Calculated properties

Crystal & System & Method & Remark & Electronic reaction energy [eV] & Reaction free energy with each gas at 1 bar (200 °C) [eV] & Reaction free energy with each gas at 1 bar (300 °C) [eV] & Reaction free energy with each gas at 1 bar (400 °C) [eV] \\
\hline
reaction Ru(acac)3(g) + 9 O2(g) → Ru(s) + 9 CO2(g) + 6 CO(g) + 21/2 H2(g) & acac: acetylacetonate & r2SCAN+rVV10//rev-vdW-DF2 & this method missed its lab check, putting depositions too far uphill & -24.29 & -36.29 & -38.33 & -40.38 \\
the reaction Mo(acac)3(g) + 7/3 BH3(g) → Mo(s) + 7/3 BH2OC(CH3)(CHC(CH3)(O))(g) + 4/3 C2H4(g) + 2/3 CO2(g) + 5/6 H2(g) & acac: acetylacetonate & RPBE//rev-vdW-DF2 & this method missed its lab check, putting depositions too far uphill & -2.90 & -4.14 & -4.40 & -4.66 \\
the reaction Rh(acac)(cod)(g) + 1/18 (CH3)3CNH2(g) → Rh(s) + 25/18 CH3CCH(g) + CH2CO(g) + 3 C2H4(g) + 1/18 HCN(g) + CO(g) & acac: acetylacetonate, cod: 1,5-cyclooctadiene & r2SCAN+rVV10//rev-vdW-DF2 & this method missed its lab check, putting depositions too far uphill & 7.46 & 2.29 & 1.33 & 0.38 \\
the reaction Ru(CH2CHCHCH2)(CO)3(g) → Ru(s) + 4 C(s) + 3/2 CO2(g) + 3/2 CH4(g) & - & optB88-vdW//rev-vdW-DF2 & this method missed its lab check, putting depositions too far uphill & -3.26 & -4.19 & -4.38 & -4.55 \\